{"compound": "KMn2As2", "space_group": "I4/mmm", "method": "DFT (r2SCAN)", "remark": "doubtful", "near-Fermi-level density of states (DOS, window half-width ≈ 0.4 eV) [states/eV per atom]": 0.505}
{"compound": "InTi2N", "space_group": "P63/mmc", "system": "C substituting for N, 12.5% C", "method": "DFT (PBE)", "near-Fermi-level density of states (DOS, window half-width ≈ 0.4 eV) [states/eV per atom]": 0.523}
{"compound": "GaAlNAs", "space_group": "Pm", "system": "S on the As site (S_As) (next to 3 Al and 1 Ga), 12.5% S-doped", "method": "DFT (PBE)", "near-Fermi-level density of states (DOS, window half-width ≈ 0.4 eV) [states/eV per atom]": 0.078}
{"compound": "AuCu", "space_group": "P-6m2", "system": "neutral Au on the Cu site (Au_Cu), 36-site supercell", "method": "DFT (PBE)", "remark": "doubtful", "near-Fermi-level density of states (DOS, window half-width ≈ 0.4 eV) [states/eV per atom]": 0.308}
{"compound": "ordered Ta0.5Nb0.5Co2", "space_group": "F-43m", "system": "neutral Ta on the Co site (Ta_Co), 24-site supercell", "method": "DFT (PBE)", "near-Fermi-level density of states (DOS, window half-width ≈ 0.4 eV) [states/eV per atom]": 1.322}
{"compound": "VPtSe2Te2", "space_group": "Pm", "method": "DFT (PBE)", "near-Fermi-level density of states (DOS, window half-width ≈ 0.4 eV) [states/eV per atom]": 0.478, "spin polarization near the Fermi level [%]": 48.01, "largest on-site spin moment [μ_B]": 1.254}
{"compound": "MoTaTe4", "space_group": "P-6m2", "system": "neutral missing Te atom (v_Te) (next to 3 Mo), 24-site supercell", "method": "rev-vdW-DF2", "near-Fermi-level density of states (DOS, window half-width ≈ 0.4 eV) [states/eV per atom]": 0.590}
{"compound": "ZrTiNO", "space_group": "R3m", "system": "Nb on the Ti site (Nb_Ti), 14.3% Nb-doped", "method": "DFT (PBEsol)", "near-Fermi-level density of states (DOS, window half-width ≈ 0.4 eV) [states/eV per atom]": 0.393}
{"compound": "NbWSe2Te2", "space_group": "P-6m2", "system": "neutral Se vacancy, 24-atom cell", "method": "rev-vdW-DF2", "remark": "doubtful", "near-Fermi-level density of states (DOS, window half-width ≈ 0.4 eV) [states/eV per atom]": 0.328}
{"compound": "Ti2CN", "space_group": "R-3m", "system": "Mo on the Ti site (Mo_Ti), substituted fraction x = 1/14", "method": "DFT (PBEsol)", "near-Fermi-level density of states (DOS, window half-width ≈ 0.4 eV) [states/eV per atom]": 0.310}
{"compound": "ordered Sn0.5Ge0.5", "space_group": "Pmma", "system": "neutral missing Ge atom (v_Ge), 32-site supercell", "method": "DFT (PBE)", "near-Fermi-level density of states (DOS, window half-width ≈ 0.4 eV) [states/eV per atom]": 0.312}
{"compound": "SnSi5C4Ge2", "space_group": "P3m1", "system": "B substituting for C (site 4 of 4), 1 in 12", "method": "DFT (LDA)", "near-Fermi-level density of states (DOS, window half-width ≈ 0.4 eV) [states/eV per atom]": 0.138}
{"compound": "TaMoS4", "space_group": "Pmmn", "method": "DFT (PBE)", "remark": "doubtful", "near-Fermi-level density of states (DOS, window half-width ≈ 0.4 eV) [states/eV per atom]": 0.415}
{"compound": "IrRh4Al5", "space_group": "P4/m", "system": "Hg substituting for Al (next to 8 Rh), 1 in 15", "method": "DFT (PBE)", "near-Fermi-level density of states (DOS, window half-width ≈ 0.4 eV) [states/eV per atom]": 0.250}
{"compound": "IrPtAg2", "space_group": "Pmm2", "method": "DFT (r2SCAN)", "remark": "doubtful", "near-Fermi-level density of states (DOS, window half-width ≈ 0.4 eV) [states/eV per atom]": 0.669}
{"compound": "Sn4S3Se2Te3", "space_group": "Pm", "system": "Cl substituting for Se (site 1 of 2), 1 in 4", "method": "PBE+D3(BJ)", "near-Fermi-level density of states (DOS, window half-width ≈ 0.4 eV) [states/eV per atom]": 0.282}
{"compound": "La2Pd2ZnSn", "space_group": "Pc", "system": "neutral Pd on the Sn site (Pd_Sn), 24-site supercell", "method": "DFT (r2SCAN)", "near-Fermi-level density of states (DOS, window half-width ≈ 0.4 eV) [states/eV per atom]": 0.604}
{"compound": "Ge2Si2C", "space_group": "R3m", "method": "DFT (PBEsol)", "near-Fermi-level density of states (DOS, window half-width ≈ 0.4 eV) [states/eV per atom]": 0.159}
{"compound": "cubic BaPtAs", "system": "neutral missing Pt atom (v_Pt), 24-site supercell", "method": "DFT (PBEsol)", "near-Fermi-level density of states (DOS, window half-width ≈ 0.4 eV) [states/eV per atom]": 0.447}
{"compound": "ordered Si0.5Sn0.5", "space_group": "Pmma", "method": "DFT (PBE)", "near-Fermi-level density of states (DOS, window half-width ≈ 0.4 eV) [states/eV per atom]": 0.118}
{"compound": "NiTi", "space_group": "P2_1/m", "system": "Ag on the Ni site (Ag_Ni), 12.5% Ag doping, -1.5% biaxial strain in the (010) plane", "method": "DFT (r2SCAN)", "near-Fermi-level density of states (DOS, window half-width ≈ 0.4 eV) [states/eV per atom]": 0.830}
{"compound": "MgCu2ZrC2", "space_group": "P4/mmm", "system": "neutral Mg-on-Zr antisite, 24-atom cell", "method": "DFT (PBE)", "near-Fermi-level density of states (DOS, window half-width ≈ 0.4 eV) [states/eV per atom]": 0.435}
{"compound": "C15 NbCr2", "system": "Mo on the Cr site (Mo_Cr), substituted fraction x = 1/16", "method": "DFT (PBE)", "remark": "doubtful", "near-Fermi-level density of states (DOS, window half-width ≈ 0.4 eV) [states/eV per atom]": 1.045}
{"compound": "TaV4WC6", "space_group": "P-6", "method": "DFT (PBE)", "near-Fermi-level density of states (DOS, window half-width ≈ 0.4 eV) [states/eV per atom]": 0.843}